- CrMn2Pb2O9 in P-1: r2SCAN+U shifted to the HSE06 gap index of refraction at 589 nm for light polarized 48° from the c-axis 2.54, RI at 589 nm (vibration direction 37° from b) 2.56, refractive index at 589 nm for light polarized at 25° to a 2.67